{"formula": "BaSn₂Te₃", "sg": "P3̄m1", "xc": "BLYP", "formation enthalpy [eV atom⁻¹]": -0.85}
{"formula": "NbCo₄Al", "sg": "F4̄3m", "case": "+1.5% uniaxial strain along [001], other dimensions held", "xc": "LDA", "near-Fermi-level density of states (DOS, window half-width ≈ 0.2 eV) [states/eV per atom]": 1.189, "strain-induced change in total energy [meV atom⁻¹]": 2.747, "longitudinal stress in uniaxial tension (+) or compression (−) [GPa]": 5.243}